DFT results

O vacancy in the vicinity of the a-SiO2/a-Al2O3 interface, at a depth of 1.2 Å in amorphous Al2O3 from interface 1, 3-fold coordinated by Al | HSE (remark: one site in one model; a metastable level; this method missed its lab check; includes rebonding) | vertical level above valence band of amorphous Al2O3 (charge +1 to 0): 5.08 eV | relaxation energy after the vertical transition (charge +1 to 0): 1.67 eV | vertical level above valence band of amorphous Al2O3 (charge 0 to +1): 1.61 eV | relaxation energy after the vertical transition (charge 0 to +1): 1.79 eV | mass-weighted displacement ΔQ between the charge states (+1/0): 6.4 amu^½ Å